Simulation summary

Q: What does PBEsol+DMFT give for the Ni-Al-Cu compound NiAl2Cu3 in #47?
A: The largest lasting magnetic moment of any d shell in the paramagnetic regime is 0.013 Bohr magnetons, the maximum instantaneous local moment of a d shell is 0.922 Bohr magnetons and the mass enhancement factor is 1.046.